rVV10 predicts that a nanosheet of Sn$_4$GeSe$_{10}$ [C2/m] (1-layer-thick film) has a cleavage energy of 0.4 J m⁻². LDA+SOC predicts that a slab cut parallel to the (0001) plane of Fe (~8 Å thick) (remark: doubtful) has a work function of 5.5 eV. vdW-DF-cx predicts that AgCu$_2$AuSn$_2$ [C2/c] has a density of states within about 0.4 eV of the Fermi energy of 0.331 states/eV per atom. OFR2 gives Zr$_2$RhAu$_6$ [C2/m] a density of states within about 0.2 eV of the Fermi energy of 0.416 states/eV per atom. r²SCAN gives Ti$_3$RhCo$_2$Ir$_6$ [P2/m] a Hill-averaged shear modulus G$_H$ of 160.7 GPa, an E$_{VRH}$ of 407.3 GPa, a ΔE$_{mix}$ vs. P2/m Ti$_3$RhCo$_8$ and P2/m Ti$_3$RhIr$_8$ of 11.10 meV atom⁻¹, a ν$_{VRH}$ of 0.267, a longitudinal sound speed in the polycrystalline material of 5.725 km s⁻¹ and a v$_t$ (polycrystal) of 3.226 km s⁻¹. MS-B86bl gives a neutral Au-on-Ag antisite in Au5AgSb [P4/mmm] (28-atom cell, from the pure elements) (remark: doubtful: it includes the strain energy of another functional's geometry) a formation energy of 0.2 eV. HSE predicts that substitutional In on the Ge site (5-fold site) in Y$_2$TaPt$_4$Ge$_3$ [C222] (1/9 substitution) has a density of states within about 0.4 eV of the Fermi energy of 0.432 states/eV per atom. SevenNet-0 (machine-learned potential) predicts that the (001) YbPtGe surface [Pnma] (3.7 Å thin film) has a specific surface energy of 1.0 J m⁻². GGA-PBEsol predicts that a slab cut parallel to the (100) plane of ZrAgAl (~11 Å thick) has a work function of 3.9 eV. r²SCAN predicts that the (010) Ca$_6$Zn$_5$Ga surface [Cmmm] (15.3 Å thin film) has a mean NN distance of 3.070 Å, a film thickness (nucleus to nucleus) of 13.08 Å and a closest atom–atom distance of 2.997 Å. HISS+SOC gives the (110) Cs$_5$HBr$_4$ surface [I4/mmm] (10.7 Å thin film) a theoretical lowest direct bandgap of 3.909 eV. DFT-LDA gives Ni$_5$AlSe$_2$ [I4/mmm] a density of states within about 0.4 eV of the Fermi energy of 0.551 states/eV per atom. HSE predicts that KTl$_2$AgH$_4$ [Imm2] (remark: doubtful: the cell and its end members may not have kept one structure) has a ΔE$_{mix}$ vs. Imm2 Tl$_3$AgH$_4$ and Imm2 K$_3$AgH$_4$ of -16.64 meV atom⁻¹. HSE predicts that substitutional Bi on the Pd site in Pd$_2$B [Pnnm] (1/16 substitution) has a density of states within about 0.4 eV of the Fermi energy of 0.205 states/eV per atom. HSE gives a neutral Se antisite on the S site in Cd$_2$SSe [Pmmn] (32-site supercell) a mean outward displacement of first-shell atoms from the defect site of 0.054 Å and a greatest distance moved by any host atom of 0.060 Å. HSE gives ScZr4Se8 [R-3m] a density of states within about 0.4 eV of the Fermi energy of 0.336 states/eV per atom. GGA-PBEsol gives substitutional Zn on the Al site (next to 8 Al and 4 W) in W$_2$RuAl$_5$ [P4/mmm] (1/20 substitution) a density of states within about 0.4 eV of the Fermi energy of 0.586 states/eV per atom. r²SCAN gives the (110) Zr$_2$TiCu surface [P4/mmm] (8.7 Å thin film) a specific surface energy of 1.7 J m⁻². r²SCAN predicts that the (110) MnFe$_2$Co$_3$ surface [P4/mmm] (8.0 Å thin film) has a mean NN distance of 2.414 Å, a film thickness (nucleus to nucleus) of 6.103 Å and a closest atom–atom distance of 2.392 Å. GGA-PBEsol gives the (010) surface of Ga2AlB2P5 [Cm] (5.3 Å film) a theoretical bandgap of 0.0 eV. HSE gives Ca$_6$HfS$_8$ [Fm$\bar{3}$m] a theoretical largest gap near E$_F$ of 3.140 eV and a theoretical electronic gap between occupied and empty levels of 3.140 eV. r²SCAN predicts that CaPd6Bi [P4/mmm] has a lattice parameter a of 4.102 Å and a cell parameter along the c axis of 8.146 Å. DFT-LDA predicts that the (10$\bar{1}$1) hexagonal diamond Si surface (4.4 Å thick hydrogen-passivated film) has an ionization potential of 5.2 eV. MACE-MPA-0 (machine-learned potential) gives Ti2RuPtBi2 [I-42d] a formation energy of -0.4 eV atom⁻¹.